HSE06 on r2SCAN geometries gives an O atom (bonded to 4 Zn; 3.23 Å from the defect) at interstitial H (charge -1; as a hydroxyl; nearest metals In at 2.5 Å, In at 2.5 Å, In at 2.6 Å, Zn at 2.9 Å and Ga at 3.1 Å) in amorphous InGaZnO4 (remark: such values missed their lab check; a learned potential made the glass; metals trap two of the electrons, and in HSE06 such forms are almost never as stable as charge +1; includes a lasting rearrangement of the glass) a nuclear quadrupole coupling constant C_Q of ¹⁷O of 2.45 MHz.